First-principles data

HSE06 run on Ga3PAs2 in No. 71, cell parameters taken from In3PAs2 finished: calculated E_gap = 0.0 eV
LDA run on Hf3Ga2 in P4/mbm (remark: doubtful: it includes the strain energy of another functional's geometry) finished: heat of formation = -0.5 eV per atom